Computed values

Substitutional sulfur in c-Si (ground-state configuration in each charge state) was studied in DFT-r2SCAN, where its isotropic elastic dipole in charge state +1 with the Fermi level at the VBM (positive for lattice expansion) equals 0.1 eV.
an isolated Hf atom on a single MoS2 layer was studied in r²SCAN+rVV10 (remark: this method missed its lab check on barriers; the search for paths was incomplete; a lower route may have been missed; the adatom is metastable, as it's lower once it enters or rearranges the surface; it may sink or react before it hops; a saddle lies slightly off the traced path; assumes that the spin changes freely along the path), where its lowest hopping diffusion barrier equals 0.786 eV.
Within HSE06 on r²SCAN geometries, an O atom (bonded to 3 In at 2.07 to 2.14 Å) in amorphous In2O3 (defect-free, quenched sample 1) (remark: such values missed their lab check; a learned potential made the glass) is found to have a NQCC C_Q for ¹⁷O of -4.30 MHz.
Within harmonic transition-state theory on rev-vdW-DF2, breakdown of Mo(CO)2 already adsorbed on molybdenum (321) into Mo(CO)* and CO* (remark: this method missed its lab check on barriers; the saddle has no imaginary mode on a rigid slab) is found to have a log10(kf/s⁻¹) at 200 °C of 5.7, a log10(kf/s⁻¹) at 300 °C of 6.9, a log10(kf/s⁻¹) at 400 °C of 7.8 and a 300 °C reverse rate constant per site at unit coverages, log10(k/s⁻¹) of 8.8.
Ni(Me-amd)2 adsorbed on Ni(111) (Me-amd: N,N'-dimethylacetamidinate) was studied in rev-vdW-DF2 (remark: this method missed its lab check), where its E_ads (negative if bound) equals -3.37 eV and its ΔE_form (ref. Ni(s), CH4(g), NH3(g), H2(g)) equals 7.07 eV.
the reaction C2H2* → CHC* + H* on Si-terminated IrSi(011) (axes b < a < c) was studied in harmonic transition-state theory on r²SCAN+rVV10//rev-vdW-DF2 (remark: the same calculation in rev-vdW-DF2 missed its lab check on barriers), where its log10(kf/s⁻¹) at 200 °C equals -0.6, its log10(kf/s⁻¹) at 300 °C equals 1.9, its log10(kf/s⁻¹) at 400 °C equals 3.7, its 300 °C reverse rate constant per site at unit coverages, log10(k/s⁻¹) equals 4.5 and its log10 γ at 300 °C, γ = reaction probability per gas-surface collision equals 0.0.
Within r²SCAN + Boltzmann transport with a constant mean free path, β1-AlCu3 (r2SCAN-relaxed structure) (remark: this method missed its lab check; the lattice has imaginary phonons at 295 K in one or more functionals) is found to have a 1/(e·abs(mean RH)) at 295 K of 12.7 ×10²² cm⁻³ and a Hall mobility at 295 K normalized to a 1 nm mean free path of 0.687 cm²/(V s).
the reaction IrH(CO)4(g) + SiH4(g) → Ir(SiH3)(CO)4(g) + H2(g) was studied in PBE0-D3(BJ)//ωB97X-D3(BJ) (remark: not checked against measurements), where its H(products) − H(reactants) at 298 K equals -27.2 kJ/mol.
an O vacancy with 2 La in place of Zr and Hf beside it near the interface of orthorhombic Hf0.5Zr0.5O2(100) on amorphous SiO2 (0.7 Å deep in the o-phase Hf0.5Zr0.5O2, relative to interface 1) was studied in HISS (remark: one site in one model; shallow levels aren't counted), where its stable charge across the gap of orthorhombic Hf0.5Zr0.5O2 equals 0.00 e.
The O–vacancy complex in cubic W (space group Pm-3n, #223) (energetically most favorable W site) was studied in DFT-r2SCAN (remark: not checked against measurements), where its log₁₀(N_vac/N_host) for a trapped O fraction of 0.5 at T = 100 °C equals -24.1, its log₁₀(N_vac/N_host) for a trapped O fraction of 0.5 at T = 400 °C equals -13.6 and its log₁₀(N_vac/N_host) for a trapped O fraction of 0.5 at T = 800 °C equals -8.7.
an isolated system of one neutral copper atom and one neutral lanthanum atom (lowest electronic state found, head-on collision, vs. center-of-mass energy) was studied in scalar-relativistic PBE0 (remark: not checked against measurements), where its closest-approach distance at 1 eV equals 1.917 angstrom, its closest-approach distance at 3 eV equals 1.788 angstrom, its closest-approach distance at 10 eV equals 1.578 angstrom, its closest-approach distance at 30 eV equals 1.350 angstrom, its closest-approach distance at 100 eV equals 1.088 angstrom and its closest-approach distance at 300 eV equals 0.868 angstrom.
Within HSE06 on r²SCAN+rVV10 geometries, a vacancy of O at the 180° domain wall on (010) in polar orthorhombic (Pca21) ZrO2 (with the tetragonal pattern reversed and the polar layers in register, which is locally Pbca, charge 0, defect at (0.25, 0.75, 0.25) of the non-polar parent's cell, 3-fold O site, one defect per 54 Å² of wall) (remark: not checked against measurements) is found to have a defect–domain-wall binding energy (positive = attractive) of 0.012 eV and an unsigned energy difference of the defect between the two domains of 0.001 eV.
Within r²SCAN+rVV10, a proton bound to O at the head-to-tail 90° domain wall on (011) in polar orthorhombic (Pca21) HfO2 (a twin that exchanges b and c, by the operation (a,c,b), charge +1, defect at (0.25, 0.75, 0.75) of the non-polar parent's cell, 3-fold O site, one defect per 74 Å² of wall, wall moving with oxygen staying in its cation tetrahedron) (remark: not checked against measurements; the periodic cell distorts the wall's potential step; the wall slides freely from some places; uncorrected for its images' field, which can attract the wall) is found to have an overall energy barrier for the domain wall to pass the defect, easier direction of 0.406 eV and an Ea for domain-wall motion past the defect (overall, hard direction) of 0.664 eV.
Within RPBE on rescaled r²SCAN geometries, an isolated [100] nanowire with a diameter of 0.79 nm, made of cubic Ta (space group Im-3m, #229) (periodic cell containing 9 atoms) (remark: not checked against measurements) is found to have an E − E_bulk per atom at 0 K of 1.392 eV atom⁻¹ and an excess energy per unit nominal surface area at 0 K of 2.39 J m-2.
An isolated 0.75 nm thick (110) slab of cubic TiN (space group Fm-3m, #225) (d = 5 ML, current parallel to [1-10], T = 300 K) was studied in RPBE on rescaled r²SCAN geometries (remark: not checked against measurements), where its width-normalized ballistic conductance equals 8.40 G₀/nm, its area-normalized ballistic conductance equals 0.861 ×10¹⁵ S/m², its ballistic conductance per unit area normalised by its bulk value equals 0.700 and its conductivity normalised by its bulk value at the same constant τ equals 0.452.
Within PBE0-D3(BJ) on r²SCAN+rVV10 geometries, the reaction Si-O + HF → Si-F + H-O of one molecule with one Si-O bond in porous organosilicate glass (SiCOH) with two methyl groups to three Si (modelled as Si27C18O45H54) (at one 1.62 Å bond picked as typical, with the attacked Si bonded to 3 O and 1 C, and the leaving O to 2 Si at an angle of 141° to the bond) (remark: the glass is a bond-switching model) is found to have a computed zone-centre energy gap of the cell prior to the molecule's arrival of 7.82 eV, a computed Γ-point band gap of the supercell in the pre-reaction complex of 7.92 eV, a computed HOMO–LUMO gap of the transition-state cell at Γ of 7.59 eV and a computed Eg(Γ) of the product cell of 7.70 eV.
Within DFT-r2SCAN, hexagonal TaN (space group P-62m, #189) is found to have a lattice parameter a of 5.209 angstrom and a unit cell dimension c of 2.912 angstrom. Experiment gives it a = 5.191, c = 2.906 Å (ε, hexagonal).
Within PBE0-D3(BJ) on r²SCAN+rVV10 geometries, the reaction Al-O + H2O → Al-OH + H-O of one molecule with one Al-O bond in amorphous Al2SiO5 (at one 1.81 Å bond picked as typical, with the attacked Al bonded to 4 O, and the leaving O to 3 Al at angles of 110° and 115° to the bond) (remark: a learned potential made the glass; the attacked bond doesn't fully break) is found to have a computed HOMO–LUMO gap of the transition-state cell at Γ of 6.45 eV and a computed Eg(Γ) of the product cell of 6.66 eV.
Within r²SCAN-D4/SMD//B3LYP-D4, the aqueous reaction Si(OH)3-NH2 + OH⁻ (Si–N scission, SiN_x cluster model) (no further explicit waters, etchant at 1 mol/L, associative path) (remark: this method missed its lab check; with so few waters the separated reactants lie too high, so the etchant seems too reactive) is found to have a Gibbs free energy of the reactant complex relative to the separated reactants at 25 °C of -51.1 kJ/mol, a Gibbs free energy change at 25 °C from the separated reactants to transition state 1 (Si-O bond-forming step) of 32.6 kJ/mol, a ΔG(separated reactants → intermediate adduct) at 25 °C of -23.9 kJ/mol and a Gibbs free energy of the product complex relative to the separated reactants at 25 °C of -90.2 kJ/mol.
The reaction [C4H11O3Si]* + Ru(tmm)(CO)3 → [C4H11O3Si]Ru(tmm)(CO)2* + CO (Ru(tmm)(CO)3 = tricarbonyl(trimethylenemethane)ruthenium) at a full inhibitor layer of butyltrihydroxysilane (bound by Si(nBu)(OH)3 → SiC4H11O3* + H*; 2.8 per nm²) on methylated amorphous SiO2 (a model of SiOCH), with 2.8 Si-CH3 and 1.4 OH per nm² (1.45 nm² cell, gas at 10 Pa) was studied in transition-state theory on optB88-vdW//r²SCAN+rVV10 (remark: not checked against measurements; an unconfirmed saddle; one patch of a glass that a learned potential made; the slab may have a lower form; with estimated vibrations), where its log10 of the net turnover frequency in s⁻¹ at 150 °C, neglecting competing reactions equals -13.4, its log10 of the net turnover frequency in s⁻¹ at 250 °C, neglecting competing reactions equals -11.0 and its log10 of the net turnover frequency in s⁻¹ at 350 °C, neglecting competing reactions equals -9.3.
Within DFT-r2SCAN, a boron monovacancy in cubic BN (space group F-43m, #216) (ground-state configuration in each charge state) (remark: not checked against measurements) is found to have a lowest principal value of the force dipole tensor at defect charge q = -2, Fermi level at the top of the valence band (positive when it dilates the crystal) of 0.1 eV, a P2 (principal elastic dipole components ordered P1 ≤ P2 ≤ P3, positive = expansive), q = -2, EF = E_VBM of 9.1 eV and a maximum principal elastic dipole, charge -2, EF − E_VBM = 0 (positive for expansion) of 9.1 eV.
A Cl atom (bonded to Ga of the surface; accepting 2 H bonds from O) of reacted SiCl4 (split into Cl3Si (on O) and Cl (on Ga)) on amorphous InGaZnO4 with a surface OH density of 6.9 nm⁻² (surface coverage 0.86 nm⁻²) was studied in PBEsol ΔSCF on r²SCAN+rVV10 geometries (remark: its lab check passed, but had no case like this; one small patch, and a learned potential made the glass; the surface is metastable, as it has a lower form; other products may be lower), where its Cl 2p3/2 XPS binding energy referred to the vacuum level of the surface before adsorption and calibrated to a single measured peak equals 203.06 eV.
acetone adsorbed on bare Co(0001) (coverage 1.19 per nm², intact) was studied in r²SCAN+rVV10, where its distortion energy of the surface on adsorption equals 0.16 eV, its E(adsorbate in adsorbed geometry) − E(relaxed free adsorbate) equals 1.41 eV, its interaction energy between the distorted adsorbate and distorted surface equals -2.76 eV and its ΔEc,nl on adsorption (nonlocal dispersion term) equals -0.43 eV.
Within DFT-PBEsol, wurtzite-type ZnO with magnesium substituted on 16.7% of the cation sites ((0001) film, εxx = εyy = -2%, single SQS cell (Zn40Mg8O48)) (remark: the same calculation in r2SCAN+rVV10 missed its lab check) is found to have an optical dielectric constant normal to the c-axis of 4.53 and an ε∞ parallel to c of 4.69.
Within DFT (LDA), Y-doped zinc-blende GaN (25% of cations replaced) (zero stress, one Ga36Y12N48 special quasirandom structure (SQS)) (remark: not checked against measurements) is found to have a lattice parameter a of 4.634 angstrom.
Within harmonic transition-state theory on r²SCAN+rVV10//rev-vdW-DF2, the dissociation of adsorbed AlH(CH3)Cl into adsorbed AlH(CH3) and Cl on the Al/Rh-terminated RhAl(110) surface (remark: the same calculation in rev-vdW-DF2 missed its lab check on barriers) is found to have a log10(kf/s⁻¹) at 200 °C of 12.4, a log10(kf/s⁻¹) at 300 °C of 12.5, a log10(kf/s⁻¹) at 400 °C of 12.5 and a log10 γ at 300 °C, γ = reaction probability per gas-surface collision of 0.0.
Within r²SCAN+rVV10, the reaction PH2(tBu) → C4H10P* + H* (by P-H scission, with the H going to the surface's N or O, opening one of the surface's Si-N bonds; PH2(tBu) = (tert-butyl)phosphine) on NH2/OH/NH-terminated amorphous Si2N2O (1.7, 3.4 and 3.4 groups/nm², respectively) (simulation cell cross-section 1.18 nm²) (remark: one patch of a glass that a learned potential made; the slab has a lower form) is found to have a dTS(H–N) of the bond formed in the reaction of 1.66 angstrom, a dTS(P–Si) of the bond formed in the reaction of 2.29 angstrom, a dTS(P–H) of the bond cleaved in the reaction of 1.47 angstrom, a dTS(N–Si) of the bond cleaved in the reaction of 2.97 angstrom, a lower bound on the saddle-point imaginary frequency of 718 cm^-1 and a zero-point energy correction to the transition-state energy relative to the separated reactants of -0.01 eV.
the gas-phase dissociation HCl → Cl + H was studied in PBE0-D3(BJ)//ωB97X-D3(BJ) (remark: not checked against measurements), where its bond dissociation energy (BDE) at 0 K equals 4.30 eV.
the gas-phase reaction MoH2Cp2 + B(OH)(OSiH3)2 → MoH(OB(OSiH3)2)Cp2 + H2 (second reactant: a molecular model of boron's hydroxyl; surface modeled: silica) was studied in transition-state theory with Eckart tunneling on ωB97M-V//ωB97X-D3(BJ) (remark: not checked against measurements), where its common logarithm of the high-pressure limiting rate coefficient in cm³ molecule⁻¹ s⁻¹ at 100 °C equals -38.9, its common logarithm of the high-pressure limiting rate coefficient in cm³ molecule⁻¹ s⁻¹ at 200 °C equals -33.9, its common logarithm of the high-pressure limiting rate coefficient in cm³ molecule⁻¹ s⁻¹ at 300 °C equals -30.6 and its common logarithm of the high-pressure limiting rate coefficient in cm³ molecule⁻¹ s⁻¹ at 400 °C equals -28.2.
the gas-phase ion-pair formation e⁻ + RuO3F → RuO3⁺ + F⁻ + e⁻ was studied in B2GP-PLYP-D3(BJ)//ωB97X-D3(BJ) (remark: not checked against measurements; the double hybrid and the other functionals disagree; spin-contaminated), where its thermodynamic threshold energy at 0 K equals 11.97 eV.
Within r²SCAN+rVV10, a free-standing (001) film of 8 cation layers cut from monoclinic (P21/c) Hf0.5Zr0.5O2 (Hf and Zr in alternate planes, with 2 H2O taken up on each face per 27 Å² cell) (remark: the same calculation in HSE06 missed its lab check; sensitive to the arrangement of H; the k-mesh can miss a band edge) is found to have a bulk-referenced ionization potential on the side with the higher vacuum level of 6.48 eV and a depth of the bulk valence band maximum below the lower of the two surface vacuum levels of 6.17 eV.
One Ar atom in amorphous Nb2O5 (at one cell's lowest site, centred 2.73 Å from the nearest atom of the undisturbed glass, closest contact Ar to O 2.88 Å) was studied in rev-vdW-DF2 on r²SCAN+rVV10 geometries (remark: not checked against measurements; a learned potential made the glass), where its insertion energy (from the gas phase, negative when bound) equals 0.19 eV.